Simulation summary

* MnFe3 (space group P63/mmc), (0001) surface, 5.8 Å film: r²SCAN mean nearest-neighbour distance 2.563 Å, height difference between the highest and lowest nuclei in the film 4.518 Å, minimum nearest-neighbour distance 2.542 Å
* CaTlSbCl₆(11-20) surface (space group P312), 3.5 Å thin film: HSE mean nearest-neighbour distance 2.579 Å, height difference between the highest and lowest nuclei in the film 3.193 Å, minimum nearest-neighbour distance 2.419 Å
* Sc₂HfCu(110) surface (space group P4/mmm), 8.9 Å thin film: r²SCAN mean nearest-neighbour distance 2.726 Å, height difference between the highest and lowest nuclei in the film 6.654 Å, minimum nearest-neighbour distance 2.640 Å
* VOF₂ (space group Imm2), freestanding sheet, 3-layer: HSE06+D3 mean nearest-neighbour distance 1.780 Å, separation of the outermost nuclei along the surface normal 11.29 Å, average layer-to-layer distance 4.428 Å
* Pd8AuZn2 (space group C2/m), (001) surface, 5.9 Å film: r²SCAN mean nearest-neighbour distance 2.628 Å, height difference between the highest and lowest nuclei in the film 5.252 Å, minimum nearest-neighbour distance 2.593 Å
* TiAl₂(100) surface (space group Pmmn), 7.7 Å thin film: r²SCAN mean nearest-neighbour distance 2.742 Å, height difference between the highest and lowest nuclei in the film 5.991 Å, minimum nearest-neighbour distance 2.709 Å
* VPd (space group Pnma), (100) surface, 4.6 Å film: r²SCAN mean nearest-neighbour distance 2.258 Å, height difference between the highest and lowest nuclei in the film 3.363 Å, minimum nearest-neighbour distance 1.942 Å
* LaCoPO(100) surface (space group P4/nmm), 7.8 Å thin film: GGA-PBEsol mean nearest-neighbour distance 2.193 Å, height difference between the highest and lowest nuclei in the film 6.132 Å, minimum nearest-neighbour distance 2.090 Å